Q: What does r²SCAN give for a free-standing (100) nanofilm (thickness 0.8 nm) of copper dialuminide (space group I4/mcm) (8-layer slab, Al-terminated on both sides, outermost Al–Al interlayer spacing 1.09 Å before relaxation, ordered O adlayer on the top surface at 3.5 atoms/nm², transport along [001] at 300 K) (remark: not checked against measurements; partly reconstructed from the ideal cut)?
A: The ballistic conductance per width is 4.90 G₀/nm, the ballistic conductance per cross-sectional area is 0.475 ×10¹⁵ S/m², the ratio to the bulk's ballistic conductance per area is 0.426, the ratio to the bulk's conductivity (at the same constant relaxation time) is 0.264 and the ratio to the clean film's ballistic conductance (along the same crystal direction) is 0.599.